Simulation summary

DFT-r2SCAN predicts that SnHgCu₂Se₂S₂ [C2] has a width of the hyperbolic range of photon energy of 0.00 eV, a chroma C* of 3, a lightness L* of 59, a redness a* of -1, a yellowness b* of 3 and a share of sunlight that a flat surface absorbs of 69 %.
DFT-HSE06 gives Be5Se4S [I-4m2] a calculated band gap of 3.49 eV.